First-principles data

compound; case; functional; remark; result
α-cristobalite SiO2(101) with 4.9 single silanols per nm²; "C atom (in C8H26N4Zr; bonded to 3 H and N; one of 8 alike) of reacted Zr(NMe2)4 (turned into C8H26N4Zr (with H2 from the slab, on O)), coverage 0.61 per nm²"; r²SCAN ΔSCF on r²SCAN+rVV10 geometries; "not checked against measurements; other products may be lower"; "carbon 1s core-level binding-energy shift relative to gas-phase TDMAZ C bonded to 3 H and N, averaged over 8 atoms 0.46 eV; initial-state part of the C 1s shift (relative to C bonded to 3 H and N in gaseous Zr(NMe2)4, a mean over 8 such atoms) 1.02 eV; final-state (screening) part of the C 1s shift relative to C bonded to 3 H and N in gaseous Zr(NMe2)4, a mean over 8 such atoms -0.56 eV"
fluorinated (001)-oriented m-HfO2 slab with 7.6 bridge-bonded F atoms per nm²; "C atom (bonded to H, 2 C and Ru; one of 7 alike) of intact adsorbed Ru(EtCp)2, adsorbed at a surface density of 0.95 × 10¹⁴ per cm²"; PBEsol ΔSCF on r²SCAN+rVV10 geometries; "not checked against measurements; one of several forms of this termination; the surface is metastable, as it has a lower form"; core-level C 1s binding-energy shift (relative to C bonded to H, 2 C and Ru in gaseous Ru(EtCp)2, a mean over 7 such atoms) 0.06 eV